ωB97M-V//r2SCAN+rVV10 with a CCSD(T) cluster correction predicts that the etch step (*O)2SiF2 + H2O(g) → (*O)SiF2(OH) + *OH (H2O breaking the Si-O back bond; once the site has reacted with 2 HF) on bare α-quartz SiO2(0001), closed by siloxane bridges (periodic surface cell, 1.44 nm² in area) (remark: not checked against measurements) has an adsorption energy before reaction (negative if bound) of -0.31 eV and a reaction energy (from the separated reactants to the product) of -0.19 eV.